Formula	Case	Method	Remark	Result
uncoated RuAl(110) substrate	ordered monolayer of the phosphonic acid C8H19O3P (R-PO(OH)2 → RPO3* + H2, R = octyl), 3.99 molecules per nm², 1 per cell	BEEF-vdW on rev-vdW-DF2 geometries	not checked against measurements; r2SCAN+rVV10's magnetism here may be an artefact	energy of reaction per attached molecule starting from the unfunctionalised substrate and the gas (negative if downhill) -1.90 eV; work function of the surface without the monolayer 4.91 eV
(111) face of bare nickel	ordered monolayer of the sulfonic acid C8H18O3S (R-SO3H → RSO3* + ½ H2, R = octyl), 4.81 molecules per nm², 1 per cell	r²SCAN+rVV10 on rev-vdW-DF2 geometries	not checked against measurements	energy of reaction per attached molecule starting from the unfunctionalised substrate and the gas (negative if downhill) -2.08 eV; work function of the surface without the monolayer 5.00 eV
(111) face of bare aluminum	ordered monolayer of the carboxylic acid C7H5F9O2 (R-COOH → RCOO* + ½ H2, R = 1H,1H,2H,2H-perfluorohexyl), 3.63 molecules per nm², 1 per cell	BEEF-vdW on rev-vdW-DF2 geometries	not checked against measurements; a thicker slab binds a little more weakly	energy of reaction per attached molecule starting from the unfunctionalised substrate and the gas (negative if downhill) -2.19 eV
bare wurtzite ZnO(10-10)	ordered monolayer of the carboxylic acid C11H5F17O2 (R-COOH → RCOO* + H*, R = 1H,1H,2H,2H-perfluorodecyl, H* on a surface anion), 2.39 molecules per nm², 2 per cell	rev-vdW-DF2	not checked against measurements	energy of reaction per attached molecule starting from the unfunctionalised substrate and the gas (negative if downhill) -3.01 eV; monolayer formation energy per unit area from the uncoated surface and the gas (negative if favourable) -7.2 eV/nm²
(0001) face of bare cobalt	ordered monolayer of the carboxylic acid C13H10O2 (R-COOH → RCOO* + ½ H2, R = biphenyl-4-yl), 4.76 molecules per nm², 2 per cell	BEEF-vdW on rev-vdW-DF2 geometries	not checked against measurements	energy of reaction per attached molecule starting from the unfunctionalised substrate and the gas (negative if downhill) -1.21 eV; work function of the surface without the monolayer 5.14 eV
(110) face of bare tantalum	ordered monolayer of the amine C8H19N (R-NH2 → RNH2*, R = octyl), 3.72 molecules per nm², 2 per cell	BEEF-vdW on rev-vdW-DF2 geometries	not checked against measurements	energy of reaction per attached molecule starting from the unfunctionalised substrate and the gas (negative if downhill) -1.23 eV; work function of the surface without the monolayer 5.01 eV
bare tetragonal SrTiO3(001), SrO-ended	ordered monolayer of the phosphonic acid C18H39O3P (R-PO(OH)2 → RPO3H* + H*, R = octadecyl, H* on a surface anion), 2.2 molecules per nm², 2 per cell	rev-vdW-DF2	not checked against measurements; protons moved, so the layer isn't quite the equation's product; includes a rearrangement of the surface	energy of reaction per attached molecule starting from the unfunctionalised substrate and the gas (negative if downhill) -4.64 eV; monolayer formation energy per unit area from the uncoated surface and the gas (negative if favourable) -10.2 eV/nm²
(111) face of bare silver	ordered monolayer of the amine C8H19N (R-NH2 → RNH2*, R = octyl), 4.63 molecules per nm², 1 per cell	r²SCAN+rVV10 on rev-vdW-DF2 geometries	not checked against measurements	energy of reaction per attached molecule starting from the unfunctionalised substrate and the gas (negative if downhill) -1.13 eV; work function of the surface without the monolayer 4.53 eV
clean h-La2O3(0001) surface	ordered monolayer of the thiol C6H6S (R-SH → RS* + H*, R = phenyl, H* on a surface anion), 3.74 molecules per nm², 2 per cell	r²SCAN+rVV10 on rev-vdW-DF2 geometries	not checked against measurements; includes a rearrangement of the surface	energy of reaction per attached molecule starting from the unfunctionalised substrate and the gas (negative if downhill) -1.97 eV
uncoated AlN(10-10) substrate	ordered monolayer of the thiol C4H10S (R-SH → RS* + H*, R = butyl, H* on a surface anion), 4.32 molecules per nm², 2 per cell	BEEF-vdW on rev-vdW-DF2 geometries	not checked against measurements	energy of reaction per attached molecule starting from the unfunctionalised substrate and the gas (negative if downhill) -2.96 eV
bare Cu(110)	ordered monolayer of the carboxylic acid C13H26O2 (R-COOH → RCOO* + ½ H2, R = dodecyl), 4.46 molecules per nm², 2 per cell	rev-vdW-DF2	not checked against measurements; a thicker slab binds a little more weakly	energy of reaction per attached molecule starting from the unfunctionalised substrate and the gas (negative if downhill) -2.09 eV; monolayer formation energy per unit area from the uncoated surface and the gas (negative if favourable) -9.3 eV/nm²
rutile TiO2, clean (110) surface	ordered monolayer of the sulfonic acid C10H5F17O3S (R-SO3H → RSO3* + H*, R = 1H,1H,2H,2H-perfluorodecyl, H* on a surface anion), 2.09 molecules per nm², 2 per cell	r²SCAN+rVV10 on rev-vdW-DF2 geometries	not checked against measurements; sensitive to the slab's thickness	energy of reaction per attached molecule starting from the unfunctionalised substrate and the gas (negative if downhill) -3.33 eV
(111) face of bare rhodium	ordered monolayer of the phosphonic acid C12H27O3P (R-PO(OH)2 → RPO3* + H2, R = dodecyl), 3.22 molecules per nm², 1 per cell	rev-vdW-DF2	not checked against measurements	energy of reaction per attached molecule starting from the unfunctionalised substrate and the gas (negative if downhill) -1.69 eV; monolayer formation energy per unit area from the uncoated surface and the gas (negative if favourable) -5.4 eV/nm²; work function of the surface without the monolayer 5.46 eV
(111) face of bare platinum	ordered monolayer of the alcohol C8H18O (R-OH → RO* + ½ H2, R = octyl), 5 molecules per nm², 1 per cell	BEEF-vdW on rev-vdW-DF2 geometries	not checked against measurements	energy of reaction per attached molecule starting from the unfunctionalised substrate and the gas (negative if downhill) 0.28 eV; work function of the surface without the monolayer 5.92 eV
bare Ir(111)	ordered monolayer of the carboxylic acid C3H6O2 (R-COOH → RCOO* + ½ H2, R = ethyl), 5.24 molecules per nm², 1 per cell	rev-vdW-DF2	not checked against measurements; a thicker slab probably binds a little more strongly	energy of reaction per attached molecule starting from the unfunctionalised substrate and the gas (negative if downhill) -0.95 eV; monolayer formation energy per unit area from the uncoated surface and the gas (negative if favourable) -5.0 eV/nm²
uncoated GaN(10-10) substrate	ordered monolayer of the sulfonic acid C18H38O3S (R-SO3H → RSO3* + H*, R = octadecyl, H* on a surface anion), 3.04 molecules per nm², 1 per cell	BEEF-vdW on rev-vdW-DF2 geometries	not checked against measurements	energy of reaction per attached molecule starting from the unfunctionalised substrate and the gas (negative if downhill) -4.81 eV
uncoated NiAl(110) substrate	ordered monolayer of the carboxylic acid C13H10O2 (R-COOH → RCOO* + ½ H2, R = biphenyl-4-yl), 3.46 molecules per nm², 2 per cell	BEEF-vdW on rev-vdW-DF2 geometries	not checked against measurements	energy of reaction per attached molecule starting from the unfunctionalised substrate and the gas (negative if downhill) -1.88 eV; work function of the surface without the monolayer 4.89 eV
bare rutile SnO2(110)	ordered monolayer of the phosphonic acid C6H2F5O3P (R-PO(OH)2 → RPO3H* + H*, R = pentafluorophenyl, H* on a surface anion), 1.86 molecules per nm², 2 per cell	rev-vdW-DF2	not checked against measurements; sensitive to the slab's thickness; protons moved, so the layer isn't quite the equation's product	energy of reaction per attached molecule starting from the unfunctionalised substrate and the gas (negative if downhill) -4.02 eV; monolayer formation energy per unit area from the uncoated surface and the gas (negative if favourable) -7.5 eV/nm²
Ge(111):H (1 H per topmost Ge)	ordered monolayer of the alkene C14H28 (Ge-H* + R-CH=CH2 → Ge-CH2CH2R*, R = dodecyl), 3.61 molecules per nm², 1 per cell	rev-vdW-DF2	not checked against measurements	energy of reaction per attached molecule starting from the unfunctionalised substrate and the gas (negative if downhill) -2.26 eV; monolayer formation energy per unit area from the uncoated surface and the gas (negative if favourable) -8.1 eV/nm²
clean (-111) surface of monoclinic ZrO2	ordered monolayer of the sulfonic acid C6H6O3S (R-SO3H → RSO3* + H*, R = phenyl, H* on a surface anion), 2.25 molecules per nm², 1 per cell	rev-vdW-DF2	not checked against measurements	energy of reaction per attached molecule starting from the unfunctionalised substrate and the gas (negative if downhill) -3.30 eV; monolayer formation energy per unit area from the uncoated surface and the gas (negative if favourable) -7.4 eV/nm²